Computed values

DFT-LDA run on IrNi (space group Fd-3m, cubic) (remark: doubtful: the average over energy may be far from the value at the Fermi level itself, and can even change the other way) finished: density of states N(E) averaged over approximately EF ± 0.4 eV = 1.513 states/eV per atom
DFT (PBEsol) run on AlIn5N2Sb4 (space group P3m1, trigonal) finished: density of states N(E) averaged over approximately EF ± 0.4 eV = 0.185 states/eV per atom
revPBE run on Mn2Sr3Ba3N6 (space group P-6, hexagonal), +1.5% biaxial strain in the (0001) plane finished: density of states N(E) averaged over approximately EF ± 0.4 eV = 0.427 states/eV per atom, spin polarization near the Fermi level = 62.78 %, highest spin moment of any atom = 1.184 Bohr magnetons
DFT (PBEsol) run on VNb4TaN6 (space group P4/mmm, tetragonal) finished: density of states N(E) averaged over approximately EF ± 0.4 eV = 0.518 states/eV per atom, spin polarization near the Fermi level = 5.86 %, highest spin moment of any atom = 0.751 Bohr magnetons